Calculated properties

Formula & Symmetry & Functional & V-number \\
\hline
C12H12Cl2N2O3 & P-1 & r2SCAN+rVV10 shifted to the HSE06 gap & 7.0 \\
RbAuC2 (rubidium gold carbide) & P4/mmm, no. 123 & r2SCAN shifted to the HSE06 gap & 9.4 \\